We ran r2SCAN meta-GGA on tetragonal Ca4AuZn [P4/mmm, no. 123] and found that its bulk modulus B is 30 GPa.
When trigonal AcCrTeO6 [P312, no. 149] is calculated with r2SCAN+U shifted to the HSE06 gap, the real part of the refractive index at 589 nm with the electric field perpendicular to c is 1.96 and the nc(589 nm) is 1.90.
We ran r2SCAN meta-GGA on monoclinic Pt3AuB [C2/m, no. 12] and found that its density of states at the Fermi level is 0.31 per eV per atom.
When LaPd4Te2 [P42/mnm] is calculated with r2SCAN meta-GGA, the average interband ε₂ between 800 and 2500 nm is 21.